Computed values

Calculations on Se replacing O in monoclinic HfO<sub>2</sub> (space group #14) (O site, CN = 3 (Hf), d<sub>avg</sub> = 2.08 Å, M = 1 μB (q = +1), 0 μB (q = 0)) with hybrid DFT (HSE06) (remark: it has rearranged away from the named sites; one charge is never the lowest (negative U); the host also self-traps holes; such values missed their lab check) yield an emission width at 0 K (hole capture at charge 0) of 0.46 eV.